PBEsol gives cesium lutetium oxide (CsLuO<sub>2</sub>) (space group No. 194) an elastic modulus C<sub>13</sub> of 36.09 GPa, an elastic modulus C<sub>33</sub> of 172.1 GPa, an elastic modulus C<sub>44</sub> of 25.76 GPa, a ν<sub>VRH</sub> of 0.277, a v<sub>L</sub> (polycrystal) of 4.371 km/s and a S-wave velocity of the polycrystalline material of 2.427 km/s.
PBEsol gives francium lutetium telluride (FrLuTe<sub>2</sub>) (space group No. 194) an elastic modulus C<sub>13</sub> of 19.82 GPa, an elastic modulus C<sub>33</sub> of 61.86 GPa, an elastic modulus C<sub>44</sub> of 20.30 GPa, a ν<sub>VRH</sub> of 0.256, a v<sub>L</sub> (polycrystal) of 2.731 km/s and a S-wave velocity of the polycrystalline material of 1.564 km/s.
HSE06 gives TlYSSe (space group No. 187) an elastic modulus C<sub>13</sub> of 26.09 GPa, an elastic modulus C<sub>33</sub> of 79.53 GPa, an elastic modulus C<sub>44</sub> of 21.06 GPa, a ν<sub>VRH</sub> of 0.269, a v<sub>L</sub> (polycrystal) of 3.545 km/s and a S-wave velocity of the polycrystalline material of 1.994 km/s.
HISS predicts that CaBa<sub>2</sub>SbBr<sub>2</sub>Cl (space group No. 123) has an elastic modulus C<sub>13</sub> of 8.36 GPa, an elastic modulus C<sub>33</sub> of 78.98 GPa, an elastic modulus C<sub>44</sub> of 10.83 GPa, a ν<sub>VRH</sub> of 0.249, a v<sub>L</sub> (polycrystal) of 3.602 km/s and a S-wave velocity of the polycrystalline material of 2.083 km/s.